compound & case & method & remark & result \\
\hline
gallium(III) nitride & Li(Ga)-Al(Ga) complex, charge 0, spin 1, about C1 symmetry, nucleus: Ga with 4 N at 1.92 to 1.96 Å, 1.96 Å from the atom with the most spin & HSE06 & the isotropic part lacks core polarization & ⁶⁹Ga isotropic hyperfine coupling -46.8 MHz; ⁶⁹Ga anisotropic hyperfine parameter b (A∥ = a + 2b) 1.14 MHz \\
polar orthorhombic Hf₀.₅Zr₀.₅O₂ (space group 29) with cation-site Sr at 3.12% and compensating O vacancies on 1.56% of the O sublattice & uniform switching through the tetragonal structure, (001) film, ε_biax = -2%, one quasirandom Zr₁₆Hf₁₅SrO₆₃ cell & LDA & not checked against measurements & switching barrier Eb 45.4 meV per formula unit; ΔE between final and initial polarization states, E_final − E_initial, with dopants kept on their original sites 32.1 meV per formula unit; spontaneous polarisation along c, taken as half the switched charge 53.9 μC/cm2 \\
distorted cubic TaN(100) without adsorbates & Cl atom (bonded to Ta of the surface) of adsorbed atomic Cl, surface concentration Γ = 0.65 nm⁻² & RPBE ΔSCF on r²SCAN+rVV10 geometries & its lab check passed, but had no case like this; the thin slab distorts; the surface is metastable, as it has a lower form; the slab is probably too thin, so it may be 0.4 eV off & Cl 2p3/2 core-level binding energy relative to EF (calibrated against one experimental peak) 198.50 eV \\
the reaction RhCl(CO)2* → RhCl(CO)* + CO* on Rh(111) precovered with 5.0 C2H5 per nm² & 1.01 nm² cell & rev-vdW-DF2 & this method missed its lab check on clean surfaces' barriers; the saddle has no imaginary mode on a rigid slab & ETS − E(gas-phase reactant) -2.30 eV; transition-state energy relative to that on the clean surface, both referenced to the gas phase 0.99 eV \\